DFT (r2SCAN) gives an ordered substitutional alloy with In occupying 1/16 of the Si sites in Si (Fd-3m) (F-43m Si15In cell, zero net charge, (111)[11-2] shear deformation with all other strains free to relax) a length of the most stretched Si–In bond at 0% shear strain of 2.508 Å, a length of the most stretched Si–In bond at 1.4% shear strain of 2.509 Å, a length of the most stretched Si–In bond at 3.5% shear strain of 2.512 Å, a length of the most stretched Si–In bond at 7% shear strain of 2.518 Å, a length of the most stretched Si–In bond at 10.5% shear strain of 2.525 Å and a length of the most stretched Si–In bond at 14% shear strain of 2.533 Å.